ωB97M-V/C-PCM//B3LYP-D4 gives the aqueous cleavage of the Si-C bond of SiF3-CH2Cl (a cluster model of a low-k film, as made or after a plasma) by F⁻ (3 further explicit waters, etchant at 1 mol/L, associative path) (remark: this method missed its lab check) a Gibbs energy barrier at 25 °C (largest rise from the reactants or any minimum reached first) of 110.2 kJ/mol and a log10 of the Eyring rate per bond in s⁻¹ (25 °C, 1 mol/L of etchant) of -6.5.
ωB97M-V/SMD//B3LYP-D4 gives Si–H oxidation in Si(SiH3)2(OH)–H (Si cluster model) by H2SO5(aq) (stepwise oxidation by 1 molar preassociated etchant with 3 added explicit waters) (remark: this method missed its lab check) a Gibbs energy barrier at 25 °C (largest rise from the reactants or any minimum reached first) of 119.4 kJ/mol and a log10 of the Eyring rate per bond in s⁻¹ (25 °C, 1 mol/L of preassociated etchant) of -8.1.
r2SCAN-D4/SMD//B3LYP-D4 gives the aqueous cleavage of the Si-O bond of Si(OH)2-O in the ring Si(OH)2O(SiH2O)2 (a cluster model of strained SiO2) by OH⁻ with N(CH3)4⁺ (extra explicit H2O: 3, etchant: 1 mol/L, preassociated, mechanism: associative) (remark: this method missed its lab check) a Gibbs energy barrier at 25 °C (largest rise from the reactants or any minimum reached first) of 54.0 kJ/mol and a log10 of the Eyring rate per bond in s⁻¹ (25 °C, 1 mol/L of preassociated etchant) of 3.3.
r2SCAN-D4/SMD//B3LYP-D4 predicts that the breaking of the Zr-O bond in a cluster model of ZrO2, Zr(OH)3-OZr(OH)3, on reaction with H3PO4 in the aqueous phase (plus 2 explicit H2O, etchant conc. 1 M, route beginning with attachment of the incoming group to the metal) (remark: this method missed its lab check; another path, with a much lower barrier, may be taken instead; the metal has fewer neighbors than in many solids, so may react far more easily than its film; the metal may hold too few waters; ωB97M-V's barriers on metals are below measured ones; forms with a further bridge, which can be much lower, were left out) has a Gibbs energy barrier at 25 °C (largest rise from the reactants or any minimum reached first) of 43.7 kJ/mol and a log10 of the Eyring rate per bond in s⁻¹ (25 °C, 1 mol/L of etchant) of 5.1.
r2SCAN-D4/SMD//B3LYP-D4 gives the Si–H bond of Si(GeH3)3–H, a SiGe cluster model, cleaved by F⁻ with NH4⁺ in water (extra explicit H2O: 3, etchant: 1 mol/L, preassociated, mechanism: associative) (remark: this method missed its lab check) a Gibbs energy barrier at 25 °C (largest rise from the reactants or any minimum reached first) of 92.9 kJ/mol and a log10 of the Eyring rate per bond in s⁻¹ (25 °C, 1 mol/L of preassociated etchant) of -3.5.
PBE0-D3(BJ)/SMD//B3LYP-D4 predicts that the aqueous cleavage of the Si-O bond of Si(OH)3-OGe(OH)3 (a cluster model of SiGe's oxide) by HF with H3PO4 (extra explicit H2O: 3, etchant: 1 mol/L, preassociated, mechanism: associative) (remark: this method missed its lab check) has a Gibbs energy barrier at 25 °C (largest rise from the reactants or any minimum reached first) of 53.1 kJ/mol and a log10 of the Eyring rate per bond in s⁻¹ (25 °C, 1 mol/L of preassociated etchant) of 3.5.
ωB97M-V/SMD//B3LYP-D4 gives the oxidative attack of H2O2 on the Ge–Si bond of the GeH(OH)2–SiH3 cluster model of SiGe in water (1 M etchant, 3 extra explicit solvent waters, competing path to the lowest found, oxidation in multiple steps) (remark: this method missed its lab check; ωB97M-V's barriers for Ge and SiGe are far above those from measured etch rates) a Gibbs energy barrier at 25 °C (largest rise from the reactants or any minimum reached first) of 80.6 kJ/mol.
r2SCAN-D4/SMD//B3LYP-D4 predicts that solution-phase oxidation of the Si-Si linkage of SiH(OSiH3)2-SiH3 (a molecular cluster representing silicon's native oxide) by H2O2 together with NH3 in water (stepwise oxidation by 1 molar preassociated etchant with 3 added explicit waters) (remark: this method missed its lab check; rough, as its top isn't a saddle) has a Gibbs energy barrier at 25 °C (largest rise from the reactants or any minimum reached first) of 50.2 kJ/mol and a log10 of the Eyring rate per bond in s⁻¹ (25 °C, 1 mol/L of preassociated etchant) of 4.0.
r2SCAN-D4/SMD//B3LYP-D4 predicts that Ti–O bond cleavage in Ti(OH)3-OTi(OH)3 (a cluster model of TiO2) by F⁻ in aqueous solution (1 further explicit water, etchant at 1 mol/L, an alternative to the lowest path found, a path on which the metal first binds the new group) (remark: this method missed its lab check; the metal has fewer neighbors than in many solids, so may react far more easily than its film; the metal may hold too few waters; with so few waters the barrier may be far off; ωB97M-V's barriers on metals are below measured ones; forms with a further bridge, which can be much lower, were left out) has a Gibbs energy barrier at 25 °C (largest rise from the reactants or any minimum reached first) of 48.4 kJ/mol.
PBE0-D3(BJ)/SMD//B3LYP-D4 predicts that the aqueous cleavage of the Si-O bond of Si(OH)2F-OH by F⁻ with NH4⁺ (3 further explicit waters, etchant at 1 mol/L, its parts already together, an alternative to the lowest path found, associative path) (remark: this method missed its lab check) has a Gibbs energy barrier at 25 °C (largest rise from the reactants or any minimum reached first) of 56.3 kJ/mol.
PBE0-D3(BJ)/SMD//B3LYP-D4 predicts that scission of the Si-O bond of Si(CH2Cl)(CH3)2-OSiH3 by water in aqueous medium, with Si(CH2Cl)(CH3)2-OSiH3 a cluster model of a silylated oxide or low-k film (3 additional explicit water molecules, pure water, associative pathway, not the lowest one found) (remark: this method missed its lab check) has a Gibbs energy barrier at 25 °C (largest rise from the reactants or any minimum reached first) of 131.9 kJ/mol.
LC-ωPBE-D3(BJ)/SMD//B3LYP-D4 gives the aqueous cleavage of the Si-O bond of Si(OH)3-OAl(OH)2(H2O) (a cluster model of a silicate of Al) by acid hydrolysis with H3O⁺ (3 further explicit waters, etchant at 1 mol/L, associative path) (remark: this method missed its lab check; the metal has fewer neighbors than in many solids, so may react far more easily than its film; the metal may hold too few waters; forms with a further bridge, which can be much lower, were left out) a Gibbs energy barrier at 25 °C (largest rise from the reactants or any minimum reached first) of 68.5 kJ/mol and a log10 of the Eyring rate per bond in s⁻¹ (25 °C, 1 mol/L of etchant) of 0.8.